1. Si$_3$N$_4$ (amorphous, surface F: 4.3 nm⁻², surface NH: 4.3 nm⁻²), etch step (*N)2SiF2 + CF4(g) → (*N)SiF3 + *N(CF3) (CF4 breaking the Si-N back bond; once the site has reacted with 1 HF), Si site, starting coordination 2 F (1.58, 1.58 Å) + 2 N (1.72, 1.74 Å), rupture of the 1.72 Å bond, lateral cell area 1.16 nm²: RPBE//r2SCAN+rVV10 (remark: not checked against measurements; its edge-sharing tetrahedra may be unusually reactive; one patch of a glass that a learned potential made; one site of one small amorphous model; the surface is metastable, as it has a lower form) reaction energy (from the separated reactants to the product) -0.07 eV
2. CH3N(C)CH2CH2NC adsorbed on Al/Co-terminated CoAl(110): RPBE//rev-vdW-DF2 (remark: the same calculation in rev-vdW-DF2 missed its lab check) formation energy (against CH4(g), NH3(g) and H2(g)) 6.96 eV
3. NH2 adsorbed on Si-terminated ZrSi2(021) (axes c < a < b): r2SCAN+rVV10//rev-vdW-DF2 (remark: the same calculation in rev-vdW-DF2 missed its lab check) formation energy (against NH3(g) and H2(g)) -1.60 eV
4. BuPO3H2 adsorbed on amorphous SiO2 with 4.1 Si-CH3 per nm², non-dissociative adsorption, θ = 0.69 nm⁻²: r2SCAN+rVV10 (remark: one small patch, and a learned potential made the glass) shortest hydrogen bond (O-H···O, from the adsorbate's H to the acceptor) 1.90 Å, largest change in P-O bond length on adsorption -0.015 Å, largest change in O-H bond length on adsorption 0.013 Å